formula; space group; case; functional; remark; result
gaseous FeOF2; -; name: difluorooxoiron; G0W0@ωB97X-D3(BJ)//ωB97X-D3(BJ); not checked against measurements; "EB of occupied level 7 (numbered from the HOMO, degenerate levels grouped) 14.9 eV; EB of occupied level 8 (numbered from the HOMO, degenerate levels grouped) 15.3 eV; EB of occupied level 9 (numbered from the HOMO, degenerate levels grouped) 15.5 eV; EB of occupied level 10 (numbered from the HOMO, degenerate levels grouped) 15.6 eV; EB of occupied level 11 (numbered from the HOMO, degenerate levels grouped) 16.1 eV; EB of occupied level 12 (numbered from the HOMO, degenerate levels grouped) 16.8 eV"
clean AlAs(110); -; neutral Be atom on Al's site, 1.36 nm² cell; HSE06-D3(BJ)//r2SCAN+rVV10; "r2SCAN+rVV10 missed its lab check; its electronic state is in doubt; may include the trapping of the dopant's carrier"; "total-energy difference E_surface layer − E_6th layer -0.62 eV; segregation energy from the sixth atomic layer to the second atomic layer, negative if favourable -0.38 eV; subsurface segregation energy from layer 6 to layer 3, negative if favored -0.07 eV; ΔE_seg (L6 → L4), <0 favourable -0.03 eV"
P segregated at the Σ7 (321)[-111] symmetric tilt grain boundary in fcc Cu; -; solute concentration at the boundary of 1 atom/0.96 nm²; DFT-PBEsol; only its sign in r2SCAN was checked against measurements; Rice-Wang embrittlement energy per solute atom, signed negative for embrittlers and positive for cohesion enhancers, solute at its lowest-energy site on either fracture surface -0.51 eV
indium gallium oxide (amorphous, 2 In per 1 Ga); -; "O atom (bonded to 1 In and 3 Ga; 3.35 Å from the defect) at interstitial H (charge -1; as H on metal; nearest metals In at 1.7 Å, In at 2.7 Å, In at 2.9 Å, In at 3.3 Å and In at 3.4 Å)"; LAK on r2SCAN geometries; "such values missed their lab check; a learned potential made the glass; usually not the lowest form at this charge; includes a lasting rearrangement of the glass"; nuclear quadrupole coupling constant C_Q of ¹⁷O 2.92 MHz
SiH2Cl2 adsorbed on Si-terminated MnP-type RhSi(011) (axes b < a < c) precovered with 17.7 F per nm²; -; 1.58 nm² cell; r2SCAN+rVV10//rev-vdW-DF2; "the same calculation in rev-vdW-DF2 missed its lab check on clean surfaces; the surface itself rearranges; the layer rearranges into a lower form than its reference; an adsorbed state may be short-lived; the layer has a lower arrangement that the search missed; may include a further rebuilding of the surface"; "E_ads (negative if bound) -0.36 eV; weakening of adsorption relative to the clean surface (positive if weaker) 0.16 eV"
3C-SiC; F-43m; Pd on Si's site, charge +2; HSE06 (partly with r2SCAN force constants) + T-matrix; "not checked against measurements; the defect's scattering is probably a little low; a charged defect's resonance can depend on the cell's size; from a small supercell, whose images affect the defect strongly"; lowest resonance frequency in phonon scattering from the phase shifts, including broad resonances 4.3 THz
[Au(C10H13N2O8)(OH)]- (solvent: water); -; "distorted square pyramidal, singlet, ligand bound by 2 amine N and 2 carboxyl O, protonated at carboxyl O; ligand, in any protonation state: ethylenediaminetetraacetate"; ωB97M-V/SMD//B3LYP-D4 with no outer waters; -; "q_IAO(Au) 1.44 e; intrinsic atomic orbital charge on the ethylenediaminetetraacetate ligand -1.98 e; net charge of the coordinated OH group in the intrinsic atomic orbital basis -0.46 e; partial charge on the most positive H atom from intrinsic atomic orbital analysis 0.405 e"
amorphous Si2N2O surface with 1.7 NH2/nm², 3.4 OH/nm² and 3.4 NH/nm²; -; etch step (*N)(*O)2Si(OH) + H2O(g) → (*N)(*O)Si(OH)2 + *OH (H2O breaking the Si-O back bond, with a neighbouring group of the surface as the proton's relay), at the silicon atom originally bound to oxygen at 1.62, 1.63 and 1.63 Å and to nitrogen at 1.71 Å, with the 1.63 Å bond being cleaved, 1.18 nm² slab model; r2SCAN+rVV10; "its edge-sharing tetrahedra may be unusually reactive; one patch of a glass that a learned potential made; one site of one small amorphous model; the surface is metastable, as it has a lower form"; "d(Si–O) of the new bond in the product 1.65 Å; product-state O-H distance, shorter of the two newly formed bonds 0.97 Å; interatomic distance of the longer newly formed O-H bond in the product 0.97 Å"
amorphous HfO2/monolayer WSe2 stack; -; "W atom (bonded to 5 Se at 2.48 to 2.53 Å and 1 W at 3.14 Å; 2.6 Å from the defect's centre; 3.1 Å into the monolayer WSe2 from the other interface) at a Se vacancy (charge -2; 1.6 Å into the monolayer WSe2 from the interface) in a stack"; HSE06 ΔSCF on HSE06+D3(BJ) geometries; "atoms' shifts narrowly missed their lab check; one small model of the interface"; W 4f chemical shift relative to the same atom in the absence of the defect -1.37 eV
corundum (Al2O3); -; C(O)-La(Al) associate, charge +1, spin 1/2, about C1 symmetry, nucleus: C with 1 O at 1.45 Å, 3 Al at 1.94 to 2.26 Å and 1 La at 2.38 Å, part of the defect and with the most spin; PBEsol on HSE06 geometries; this charge is never the stable one; "isotropic ¹³C hyperfine coupling constant 42.5 MHz; ¹³C anisotropic hyperfine parameter b (A∥ = a + 2b) 56.3 MHz; local spin population from Voronoi analysis 0.542 electrons"
monoclinic Ga2O3; -; Mg(Ga)-Mg(Ga) associate, charge 0, spin 1, on the Ga site with 4 O at a mean 1.84 Å and the Ga site with 6 O at a mean 2.00 Å, about C1 symmetry, nucleus: O with 2 Ga at 1.90 to 2.05 Å and 1 Mg at 1.99 Å, 3.17 Å from the atom with the most spin; DFT-HSE06; -; l = 1 component of the spin population in the atom's PAW sphere 0.581 electrons
initially bare Pd(111), after adsorbing 11.4 F per nm²; -; removal of one surface atom as PdF2(g), 0.79 nm² cell; r2SCAN+rVV10; "not checked against measurements; a rebuilt layer, which a real surface needn't reach; an upper bound; its electronic state is in doubt; r2SCAN+rVV10's magnetism here may be an artefact"; removal energy at the easiest site found, with any ligands taken from the surface 3.68 eV